Within r²SCAN, a (10-11) slab of La16Al13 (P-62m) (outermost layer La2Al (out of La3Al2), subsurface Al and, on the other side, outermost layer LaAl (out of La3Al2), subsurface Al) is found to have a mean surface energy γ of 1.03 J m-2 and a mean direction-averaged surface stress (tensile positive) of 0.9 N/m. Within r²SCAN, a hafnium atom occupying an indium lattice site next to a vacant oxygen site in bixbyite diindium trioxide is found to have a relative energy of the most stable configuration found at 4.78 Å separation (q = +3, closest pair set to zero) of -0.43 eV and a relative energy of the most stable configuration found at 4.98 Å separation (q = +3, closest pair set to zero) of -0.40 eV. Within r2SCAN+rVV10, MgCl2 (R-3m) is found to have a calculated Eg (1L) of 7.02 eV. Within r²SCAN, titanium-vacancy-assisted migration of titanium-site tantalum in rocksalt titanium(III) nitride (Fm-3m) is found to have a migration energy (Em) for three-dimensional transport of 4.84 eV and an energy at the top of the highest solute-atom jump of 4.84 eV. Within HSE06, interstitial H in Be2C (Fm-3m) is found to have a trap level Et − Ev (+/−) of 1.44 eV and a trap depth Ec − Et (+/−) of 0.47 eV. Cl on Se's site in BiSe2 (C2/m) (site 4i at 0.31 0 0.38) was studied in HSE06, where its trap level Et − Ev (+/0) equals 0.79 eV and its trap depth Ec − Et (+/0) equals 0.00 eV. Within r²SCAN, the (100) surface of YAgS2 (Pnma) (ending in S over Y, from the bulk band edges) is found to have an ionisation energy of 6.15 eV. Within r2SCAN+rVV10, a (013) slab of KU2Se6 (Immm) (outermost layer Se, subsurface Se and Se) is found to have a site-projected magnetic moment of the outermost U atoms of 1.86 μB. Ca migration by the interstitial mechanism in InGaZnO4 (P2/m) (ordered crystalline, charge +2) was studied in r²SCAN, where its barrier to migration in the [0 1 0] direction equals 1.50 eV, its upper limit of the migration energy within the (1 0 -1) plane equals 1.79 eV and its three-dimensional diffusion barrier (upper limit) equals 2.01 eV. Within HSE06, a bromine atom occupying a sulfur lattice site in laurite (ruthenium(IV) sulfide) (remark: further charges may be stable) is found to have a trap level Et − Ev (+/0) of 1.61 eV and a trap depth Ec − Et (+/0) of 0.13 eV. Within r2SCAN+rVV10 with HSE06 band edges, interstitial H in Ge2S3 (Pnma) (in the growth that favours it most) (remark: further charges may be stable) is found to have a defect formation energy at the valence band maximum (q = +1) of 0.44 eV and a defect formation energy at the valence band maximum (q = -1) of 2.54 eV. A fluorine atom occupying an oxygen lattice site in K3Ge(OH)S3·H2O (P-1) (site 2i at 0.4 0.0 0.29) was studied in r2SCAN with HSE06 band edges, where its trap level Et − Ev (+/−) equals 2.48 eV and its trap depth Ec − Et (+/−) equals 1.79 eV. Within HSE06, F on O's site next to N on O's site in Si2N2O (Cmc21) is found to have a trap level Et − Ev (+/0) of 1.46 eV and a trap depth Ec − Et (+/0) of 5.15 eV. Within HSE06, a calcium atom occupying a hafnium lattice site next to a titanium atom occupying a hafnium lattice site in monoclinic hafnium(IV) oxide (P21/c) (remark: the host may rearrange around Ca_Hf–Ti_Hf(+2); the host may rearrange around Ca_Hf–Ti_Hf(+1)) is found to have a trap level Et − Ev (2+/+) of 0.25 eV and a trap depth Ec − Et (2+/+) of 5.44 eV. Within r2SCAN with HSE06 band edges, a nitrogen atom occupying an oxygen lattice site in Sr3GeO5 (P4/ncc) (site 16g at 0.16 0.58 0.4, in the growth that favours it most) is found to have a ΔHf (EF = E_VBM + Eg/2) of 1.64 eV. Within r²SCAN, the (010) surface of Ba2PtZn3 (Fmmm) (ending in half a plane of BaZn2 over BaPtZn) is found to have a work function φ of 2.66 eV.